Computed values

| compound | symmetry | system | theory | result |
|---|---|---|---|---|
| SnGe5SeTe5 | Cm | -1.5% uniaxial strain along [001] | PET-OMat-S (machine-learned potential) | strain energy 0.889 meV/atom; uniaxial stress (tension positive) -0.635 GPa |
| Cu6InSn2 | C2/m | - | PBEsol | average first-shell bond length around the Cu site 2.681 angstrom |
| SrMoS₄ | #141 | biaxially strained by +4.5% in the (001) plane, cell otherwise fixed | AM05 | theoretical E_g 1.28 eV |
| GeSi₅ | #13 | biaxially strained by +3% in the (001) plane, cell otherwise fixed | HSE06 | nearest-neighbor distance averaged over all atoms 2.410 angstrom; min. Ge–1NN distance 2.444 angstrom; largest Ge–ligand distance in the first coordination shell 2.449 angstrom |
| Pb₄CdS₂Se₃ | #166 | - | PBEsol | theoretical minimum vertical band gap 0.297 eV |
| Sr₄GaSi₃ | #25 | -1% [001] uniaxial strain | PBEsol | mean atomic volume 27.5 A^3/atom |
| TaCo4Cu | F-43m | +1.5% biaxial strain in the (001) plane | PBEsol | strain energy 5.657 meV/atom; direction-averaged in-plane stress σ_ip (positive for tension) 5.178 GPa |
| Ba₃Mg₆Pt₃Ag₂Au | #42 | biaxially strained by +3% in the (010) plane, cell otherwise fixed | HSE06 | theoretical E_g 0.00 eV |
| HfZr₂CrN₄ | #5 | - | r2SCAN | net spin moment 0.35 μB/atom |
| Au2CuSn4 | C2/m | - | OFR2 | DOS near E_F (about ±0.2 eV) 0.340 states/eV per atom |
| BaAgCu₂ | #166 | - | LDA+SOC | E_f -0.03 eV atom⁻¹ |
| Sr2CaBr6 | C2/m | -0.75% uniaxial strain along [001] | r2SCAN+D3(BJ) | theoretical E_g 4.90 eV |
| LiS | #194 | (0001)-plane biaxial strain: +3% | MS-PBEl | effective mass of electrons 0.62 m0 |
| SrLaAgSe₃ | #12 | biaxially strained by +1.5% in the (010) plane, cell otherwise fixed | HSE06 | nearest-neighbor distance averaged over all atoms 2.906 angstrom; min. Ag–1NN distance 2.720 angstrom; largest Ag–ligand distance in the first coordination shell 2.800 angstrom |
| CdB₂O₄ | #87 | - | evGW@r2SCAN | theoretical E_g 5.67 eV |
| 1T-ZrTe₂ | #164 | +1% [112̄0] uniaxial strain | r2SCAN+D3(BJ) | DOS near E_F (about ±0.2 eV) 0.218 states/eV per atom; Fermi velocity averaged over the Fermi surface 3.791 10⁵ m/s; strain energy 0.648 meV/atom; uniaxial stress (tension positive) 0.681 GPa |